Simulation summary

Q: What does B3LYP-D4/C-PCM with no outer waters give for aqueous [Bi(C4H5O6)(H2O)7]²⁺ (square antiprismatic, singlet, ligand bound by 1 carboxyl O, protonated at alcohol O ×2 and carboxyl O; ligand, in any protonation state: L-tartrate)?
A: The bond length from Bi to the ligand's carboxyl O is 2.400 Å, the shortest bond length from Bi to water is 2.502 Å and the longest bond length from Bi to water is 2.578 Å.